DFT results

Calculations on P42/nmc-phase ZrO2 whose cation sites are 6.25% Gd and whose O sites are 1.56% vacant, the vacancies compensating the dopant (-3% biaxial strain relative to the polar phase's (001) plane, lowest-energy orientation for this phase, one Zr30Gd2O63 SQS cell) with r2SCAN+rVV10 yield a CN_eff(Gd) of 7.7, a mean bond length around Gd of 2.323 Å, a CN_eff(Zr) of 6.7, a mean bond length around Zr of 2.142 Å, a CN_eff(O) of 3.4 and a mean bond length around O of 2.151 Å.